First-principles data

Task: estimate the r²SCAN result for ScTlB (space group #166).
Answer: net spin moment 0.00 Bohr magnetons per atom

Task: estimate the r²SCAN result for the (10-1) surface of LuZrCo2Si2 (space group P21/m).
Answer: surface energy per unit area 1.70 J m⁻²